Computed values

compound, symmetry, system, theory, remark, "chlorine adsorption energy ΔE_ads per adatom (referenced to ½ Cl₂, negative if favorable, without zero-point correction) [eV]"
CoSi, P2₁3, "free-standing (100) slab, 1.1 nm thick,, 20 atomic layers, both faces Co/Si-terminated and cut 0.87 Å above the next Co/Si layer, with 5.2 Cl atoms/nm² adsorbed in an ordered layer on the top face", RPBE on rescaled r²SCAN geometries, not checked against measurements, -1.65